Computed values

KScAg4O4 (potassium scandium silver oxide) in I-4m2, tetragonal, pressure: 10 GPa / SevenNet-l3i5 (machine-learned potential) / volume per atom: 14.4 Å3/atom
SnGeO2 in Cmc21, orthorhombic / rev-vdW-DF2 / lattice parameter along the a axis: 4.700 Å / b-axis length: 4.900 Å / cell length c: 11.47 Å / mass density: 5.616 g/cm3 / average nearest-neighbor distance: 1.985 Å
YInAlN3 (yttrium indium aluminum nitride) in P4mm, tetragonal / PET-OMat-S (machine-learned potential) / volume per atom: 12.4 Å3/atom
10H-SiC in P3m1, trigonal, +2.4% biaxial strain parallel to (0001) / r²SCAN / mean electronic dielectric constant ε∞: 6.733 [measured: unstrained SiC (phase not stated): electronic permittivity = 6.7 (table mostly at 300 K)]